First-principles data

monoclinic Pb3SSeTe(100) (C2/m, #12) (film 13.0 angstroms in thickness) was studied in DFT (r2SCAN), where its calculated lowest direct band-gap energy E_dir equals 1.026 eV.
tetragonal Ba3Lu2O6(101) (I4/mmm, #139) (film 12.6 angstroms in thickness) was studied in WC, where its calculated lowest direct band-gap energy E_dir equals 2.857 eV.